First-principles data

low-density a-InGaZnO4 model with ρ = 4.75 g·cm⁻³, O atom (bonded to 2 In and 2 Zn at 1.96 to 2.32 Å), undefected host, quenched structure no. 3 by HSE06 on r2SCAN geometries (remark: such values missed their lab check; a learned potential made the glass) => quadrupole coupling C_Q of ¹⁷O 2.48 MHz
α-cristobalite SiO2(101) with 4.9 single silanols per nm², O atom (in Cl3H2HfO3Sn; bonded to Sn and Hf; accepting an H bond from O) of the adsorbed product of the step Sn-O-H* + HfCl4 → Sn-O-HfCl3* + HCl (earlier: SnCl4 binds at O-H and loses Cl as HCl, then H2O replaces the grafted group's Cl with OH, releasing HCl (three times)), coverage 0.61 per nm² by r2SCAN on r2SCAN+rVV10 geometries (remark: the product may have lower forms) => Bader charge of O (ground state) -1.20 e, Bader charge of O (with the core hole, counting its charge) -0.73 e, adsorbate's gain of Bader electrons with the core hole (which overstates the charge transfer) 0.17
the reaction CH3CHNCH3* → CH3CNCH3* + H* on Ru(10-11) by optB88-vdW//rev-vdW-DF2 (remark: not checked against measurements) => reaction energy (each species adsorbed separately) -0.65 eV